With PBEsol ΔSCF on r²SCAN geometries, we obtain for the N-Te pair (N_Si–Te_Si) in diamond cubic silicon (charge +1, atom: Te with 3 Si at 2.57 Å and 1 N at 3.11 Å, part of the defect) (remark: such values missed their lab check, which had only other elements; one k-point can split like atoms by about 0.3 eV) a Te 3d binding energy minus that of tellurium substituting for silicon in charge state +2 of -0.93 eV.